DFT results

transition-state theory on HSE06-D3(BJ)//r²SCAN+rVV10 predicts that the reaction O-H* + Hf(NEtMe)4 → O-Hf(NEtMe)3* + HNEtMe (Hf(NEtMe)4 = tetrakis(ethylmethylamido)hafnium) at a full inhibitor layer of aniline (bound by aniline + OH* → C6H6N* + H2O; 4.2 per nm²) on amorphous HfO2 with 6.7 OH/nm² (1.19 nm² slab cell, gas phase at 10 Pa) (remark: not checked against measurements; a surface atom is drawn up, over an unknown barrier; an unconfirmed saddle; one patch of a glass that a learned potential made; with estimated vibrations) has a log10 of the reverse rate constant in s⁻¹ (250 °C) of 0.1 and a log10 of the reaction probability per collision (250 °C) of -26.5.
transition-state theory on optB88-vdW//r²SCAN+rVV10 gives the reaction [C4H10O3P]* + MoO2Cl2 → Cl* + [C4H10O3P]MoO2Cl* at a full inhibitor layer of butylphosphonic acid (bound by BuPO3H2 → PC4H10O3* + ½ H2; 5.4 per nm²) on clean Cu(111) (1.48 nm² slab cell, gas phase at 10 Pa) (remark: not checked against measurements; a chelated product may be lower; a higher saddle may lie on the way; from a constrained structure, not a true saddle; the top may be a constrained point on the way into the layer; with estimated vibrations) a log10 of the reverse rate constant in s⁻¹ (400 °C) of 1.7.